Calculated properties

r2SCAN predicts that a (20-1)-oriented surface of Ca₂Cu₂Al₃ (C2/m) (terminated by a half layer of Ca, with Al beneath) has an E_vac − EF of 2.35 eV.
r2SCAN gives a (110)-oriented surface of Ho₂NiSn₆ (Cmmm) (Sn-terminated, with Ho beneath) an E_vac − EF of 4.12 eV.
r2SCAN predicts that a (110)-oriented surface of cubic perovskite SrNbO₃ (terminated by 2 O, with SrNbO beneath) has an E_vac − EF of 4.29 eV.
r2SCAN predicts that a (001)-oriented surface of Mg₃Pd₄Ga (I4/mmm) (terminated by a half layer of Mg, with 2 Pd beneath) has an E_vac − EF of 2.99 eV.
r2SCAN gives the (110) surface of fcc La (Fm-3m) (ending in half a plane of La over La) an E_vac − EF of 2.93 eV. Measurements on La (α, hexagonal, P63/mmc) find a work function of 3.5 eV.
r2SCAN gives a (021)-oriented surface of BaMgIn₁₁ (C2/m) (BaIn₄-terminated, with In beneath) an E_vac − EF of 3.56 eV.
r2SCAN predicts that a (01-12)-oriented surface of Ti₃Ru₄Zn (R-3m) (terminated by 2 Ru, with 2 Ti beneath) has an E_vac − EF of 3.94 eV.
r2SCAN gives a (111)-oriented surface of Au₄SnSb₃ (Pm-3m) (terminated by 4 Au, with SnSb₃ beneath) an E_vac − EF of 4.46 eV.
r2SCAN predicts that a (110)-oriented surface of MgAgAu₄ (C2/m) (terminated by a half layer of Au, with Au and Mg beneath) has an E_vac − EF of 4.56 eV.
r2SCAN predicts that a (114)-oriented surface of Cu₃SiO₄ (I-42m) (terminated by 2 O, with CuSiO beneath) has an E_vac − EF of 6.10 eV.
r2SCAN predicts that a (110)-oriented surface of Ba₂Ir₃O₉ (I23) (O-terminated, with Ir beneath) has an E_vac − EF of 3.95 eV.
r2SCAN predicts that a (001)-oriented surface of Sr₂Au₄Ge₃Si (P-4m2) (terminated by a half layer of Sr, with Ge beneath) has an E_vac − EF of 2.08 eV.